Computed values

- Nb3As in Pm-3n: DFT (r2SCAN) formation energy -0.44 eV per atom
- zirconium triselenide in P21/m, 2D sheet, 1 monolayer: PBE+D3(BJ) mean distance to the nearest neighbour 2.560 Å, height between the outermost atoms 6.207 Å, lattice constant a 3.731 Å, lattice constant b 5.385 Å